Simulation summary

formula; case; functional; remark; NQCC C_Q for ¹⁷O [MHz]; asymmetry parameter of the nuclear quadrupole interaction
reduced-density amorphous InGaZnO4 (ρ = 5.53 g cm⁻³); "O atom (bonded to 2 In and 2 Zn; 3.34 Å from the defect) at an O vacancy holding one H (charge +1; as H on metal; the missing O was bonded to 3 Ga and 1 Zn; nearest metals Ga at 2.1 Å, Zn at 2.2 Å, Ga at 2.4 Å, Ga at 2.5 Å and Ga at 3.1 Å)"; r2SCAN meta-GGA; "such values missed their lab check; a learned potential made the glass; the structure isn't a minimum in HSE06"; 2.45; 0.13